DFT results

r2SCAN+rVV10 predicts that Ca4CoO6 [R-3c] (along: 1 1 0) has an ideal tensile strength (ITS) of 16.3 GPa and a tensile strain at maximum stress of 20 %.